First-principles data

- ZrInSb2 [Amm2], Y substituting for Zr, 1 in 6: DFT-LDA electronic density of states near the Fermi level (within about 0.4 eV) 0.408 states/eV per atom
- CuAl2O4 [Fd-3m]: DFT-LDA electronic density of states near the Fermi level (within about 0.4 eV) 0.527 states/eV per atom, spin polarisation in the vicinity of the Fermi level -55.90 %, largest on-site spin moment 0.621 μB
- AsGa4N2P [Pm, monoclinic]: r²SCAN+SOC electronic density of states near the Fermi level (within about 0.4 eV) 0.076 states/eV per atom
- HfZrSe2Te2 [P3m1], neutral Te-on-Se antisite (site 2 of 4), 48-atom cell: rVV10 electronic density of states near the Fermi level (within about 0.4 eV) 0.257 states/eV per atom
- In2NiTe4 [I-4, tetragonal]: mBEEF electronic density of states near the Fermi level (within about 0.4 eV) 0.743 states/eV per atom
- AgGaZr6 [Pm-3, cubic]: BLYP electronic density of states near the Fermi level (within about 0.4 eV) 0.975 states/eV per atom
- InMg2Rh3 [P4/mmm, tetragonal], tin substituting for indium (SnIn), 1 of 4 replaced: r²SCAN+SOC electronic density of states near the Fermi level (within about 0.4 eV) 0.401 states/eV per atom
- CoSi (cobalt monosilicide) [R-3m, rhombohedral]: DFT-LDA electronic density of states near the Fermi level (within about 0.4 eV) 0.815 states/eV per atom, spin polarisation in the vicinity of the Fermi level -15.35 %, largest on-site spin moment 0.302 μB
- In6MgZr5 [P-1, triclinic]: HSE06 hybrid DFT electronic density of states near the Fermi level (within about 0.4 eV) 0.443 states/eV per atom
- Al2FePd [P4/mmm, tetragonal]: r2SCAN meta-GGA electronic density of states near the Fermi level (within about 0.4 eV) 0.299 states/eV per atom
- TeTi5 [Cmmm, orthorhombic], neutral vacancy on the titanium sublattice (VTi) (site 2 of 3), cell size N_atoms = 36: r²SCAN+rVV10 electronic density of states near the Fermi level (within about 0.4 eV) 1.183 states/eV per atom
- As4Ba2Cu3Mg [P-4m2, tetragonal]: HSE03 electronic density of states near the Fermi level (within about 0.4 eV) 0.174 states/eV per atom
- Ag12InSn3 [P4/mmm, tetragonal], neutral interstitial tin (Sn_i), cell size N_atoms = 32: MS-PBEl electronic density of states near the Fermi level (within about 0.4 eV) 0.312 states/eV per atom
- pyrochlore O7V2Y2, zinc substituting for vanadium (Zn_V), 1 of 8 replaced: r²SCAN+D3(BJ) electronic density of states near the Fermi level (within about 0.4 eV) 0.192 states/eV per atom, spin polarisation in the vicinity of the Fermi level 99.88 %, total spin magnetic moment of the cell 5 μB, largest on-site spin moment 0.811 μB
- In3Mg4 [P63/m, hexagonal]: r²SCAN+SOC electronic density of states near the Fermi level (within about 0.4 eV) 0.377 states/eV per atom
- AlCu2Ta [P4/mmm, tetragonal], neutral aluminum-on-copper antisite (AlCu), cell size N_atoms = 32: HSE03 electronic density of states near the Fermi level (within about 0.4 eV) 0.362 states/eV per atom
- CCrTi [P-62m, hexagonal], phosphorus substituting for carbon (PC) (9-fold site), 1 of 9 replaced: r2SCAN meta-GGA electronic density of states near the Fermi level (within about 0.4 eV) 0.435 states/eV per atom, spin polarisation in the vicinity of the Fermi level -58.08 %, total spin magnetic moment of the cell 10.47 μB, largest on-site spin moment 1.531 μB
- NiAs-type niobium(II) sulfide [P63/mmc, hexagonal], chlorine substituting for sulfur (ClS), 1 of 18 replaced: GFN1-xTB (tight binding) electronic density of states near the Fermi level (within about 0.4 eV) 1.768 states/eV per atom
- Nb5Si3 (pentaniobium trisilicide) [P63/mcm, hexagonal], gadolinium substituting for niobium (GdNb) (8-fold site), 1 of 20 replaced: HSE06 hybrid DFT electronic density of states near the Fermi level (within about 0.4 eV) 0.524 states/eV per atom, spin polarisation in the vicinity of the Fermi level -2.31 %, total spin magnetic moment of the cell 8.809 μB, largest on-site spin moment 7.124 μB
- Ca2Ir3AuGe4 [P-4m2], neutral Au-on-Ge antisite (site 2 of 3), 30-atom cell: GGA-PBEsol (remark: doubtful: the average over energy may be far from the value at the Fermi level itself, and can even change the other way) electronic density of states near the Fermi level (within about 0.4 eV) 0.564 states/eV per atom
- Ta3VPt4 [Fmm2]: GGA-PBEsol electronic density of states near the Fermi level (within about 0.4 eV) 0.762 states/eV per atom, spin polarisation in the vicinity of the Fermi level -7.62 %, largest on-site spin moment 0.701 μB, ΔE_mix vs. Pmma VPt and Pmma TaPt 3.528 meV atom⁻¹
- MnIr8 [I4/mmm], Fe substituting for Ir (next to 10 Ir and 2 Mn), 1 in 24: HSE06 hybrid DFT electronic density of states near the Fermi level (within about 0.4 eV) 0.575 states/eV per atom, spin polarisation in the vicinity of the Fermi level 12.77 %, largest on-site spin moment 3.827 μB
- AlC2Zr3 MAX phase [P63/mmc, hexagonal], oxygen substituting for carbon (OC), doped with 25% oxygen: HSE06 hybrid DFT electronic density of states near the Fermi level (within about 0.4 eV) 0.279 states/eV per atom
- AuC2SV4 [P-6m2, hexagonal], neutral sulfur-on-gold antisite (S_Au), cell size N_atoms = 32: GGA-PBEsol electronic density of states near the Fermi level (within about 0.4 eV) 0.651 states/eV per atom
- Au7Cu2 [P-31m, trigonal], palladium substituting for gold (PdAu) (next to 6 Au and 6 Cu), 1 of 21 replaced: GGA-PBEsol (remark: doubtful) electronic density of states near the Fermi level (within about 0.4 eV) 0.255 states/eV per atom
- Ag4SrZn [P-6m2, hexagonal]: optB86b-vdW electronic density of states near the Fermi level (within about 0.4 eV) 0.385 states/eV per atom
- Bi3CN2Sc9 [P-3m1, trigonal]: GGA-PBEsol electronic density of states near the Fermi level (within about 0.4 eV) 0.795 states/eV per atom, VRH shear modulus G 64.50 GPa, Young's modulus E in the Hill approximation 160.8 GPa, maximum zone-centre phonon frequency ω_max of the modelled cell 499.0 1/cm, ΔE_mix vs. Pm-3m Sc3BiN and Pm-3m Sc3BiC -1.424 meV atom⁻¹, Poisson's ratio (Voigt–Reuss–Hill average) 0.246
- Hf3N8Zr5 [R-3m, rhombohedral], titanium substituting for zirconium (TiZr) (site 3 of 3), 1 of 10 replaced: HSE06 hybrid DFT electronic density of states near the Fermi level (within about 0.4 eV) 0.269 states/eV per atom
- C2MgZr3 [P63/mmc, hexagonal], neutral interstitial zirconium (Zr_i), cell size N_atoms = 36: r²SCAN+D3(BJ) electronic density of states near the Fermi level (within about 0.4 eV) 0.442 states/eV per atom
- L12 AuCu3: OFR2 electronic density of states near the Fermi level (within about 0.4 eV) 0.296 states/eV per atom
- FeO4Ti [I-4m2, tetragonal]: rVV10 electronic density of states near the Fermi level (within about 0.4 eV) 0.524 states/eV per atom, spin polarisation in the vicinity of the Fermi level -60.25 %, largest on-site spin moment 2.329 μB
- AuInLu [P31m, trigonal], gallium substituting for gold (GaAu) (next to 3 In and 6 Lu), 1 of 9 replaced: optPBE-vdW electronic density of states near the Fermi level (within about 0.4 eV) 0.386 states/eV per atom